Calculated properties

Compound  Symmetry  Theory  Formation energy per atom [eV/atom]
BaCdO2  No. 166  PBEsol  -1.8